In3AlAs2Sb2 (P-4m2)
functional: MACE-MPA-0+D3(BJ) (machine-learned potential)
atomic volume: 29.8 Å³ per atom

magnesium silver aluminum selenide (MgAgAlSe3) (Cm)
functional: mBEEF
ΔE_f: -0.93 eV/atom

titanium rhodium nickel boride (Ti2Rh4Ni2B) (I4/mmm), uniaxial strain ε = -1% along [110]
functional: HSE06
calculated energy band gap: 0.00 eV

NbIr2Al3 intermetallic (P4/mmm)
functional: PBEsol
atomic volume: 14.4 Å³ per atom